## wurtzite aluminum nitride in P6_3mc, substitutional vanadium impurity at the aluminum site, charge +1, spin 1/2, about Cs symmetry, nucleus: Al with 4 N at 1.88 to 1.92 Å, 3.12 Å from the atom with the most spin
PBEsol on HSE06 geometries results
remark: not a gapped ground state in this method; sensitive to the k-mesh; rough, as it's sensitive to the k-mesh; the isotropic part lacks core polarization
a_iso(²⁷Al): 4.60 MHz
b(²⁷Al) = (A_∥ − A_iso)/2: 0.51 MHz

## corundum (alumina), Zn_Al–Ca_Al complex, charge -1, spin 1/2, about C1 symmetry, nucleus: Al with 6 O at 1.82 to 1.97 Å, 1.97 Å from the atom with the most spin
DD-PBE0 on HSE06 geometries results
remark: the isotropic part lacks core polarization
a_iso(²⁷Al): -17.3 MHz
b(²⁷Al) = (A_∥ − A_iso)/2: 0.49 MHz